{"compound": "fourth transition state in the aqueous cleavage of the Si-O bond of SiF3-OGe(OH)3 (a cluster model of SiGe's oxide) by H3PO4", "system": "3 further explicit waters, etchant at 1 mol/L, associative path; at this point: H transfer", "method": "ωB97M-V/SMD//B3LYP-D4", "Si-O Wiberg bond order (bond to the leaving group)": 0.36, "intrinsic atomic orbital partial charge on the central silicon atom [e]": 1.96, "IAO partial charge of the leaving oxygen atom [e]": -0.77}
{"compound": "the first intermediate in the aqueous cleavage of the Si-O bond of SiF3-OSO2OH (a cluster model of SiO2 in sulfuric acid) by H3PO4", "system": "3 further explicit waters, etchant at 1 mol/L, associative path; at this point: adduct", "method": "ωB97M-V/SMD//B3LYP-D4", "Si-O Wiberg bond order (bond to the leaving group)": 0.45, "intrinsic atomic orbital partial charge on the central silicon atom [e]": 2.05, "IAO partial charge of the leaving oxygen atom [e]": -0.94}